DFT results

PtTa$_{7}$B$_{8}$ (space group Pmmn); r2SCAN; energy above competing phases 9 meV/atom; cohesive energy 7.76 eV/atom; states at Fermi level 0.24 per eV per atom